| Compound | Space group | Case | Functional | Remark | E$_{f}$ [eV] |
|---|---|---|---|---|---|
| In$_{2}$GaAlSb$_{4}$ | Pm, #6 | $\mathrm{Sb_{i}}^{0}$ defect, 32-atom supercell, referenced to the pure elements | DFT (LDA) | doubtful: it includes the strain energy of another functional's geometry | 1.51 |
| RuIn2 | Fddd | neutral Ru vacancy, 24-atom cell, In-rich | PET-OMat-S (machine-learned potential) | - | 0.79 |
| GaAlNP | P3m1, #156 | $\mathrm{Ga_{P}}^{0}$ defect (next to 3 Al and 1 Ga), +0.8% biaxial (0001) strain, 32-atom supercell, elemental reference states | MACE-MPA-0 (machine-learned potential) | - | 2.55 |
| B1 HfN | - | $\mathrm{Va_{N}}^{0}$ defect, 32-atom simulation cell, N-rich chemical potentials | DFT-PBE | - | 2.90 |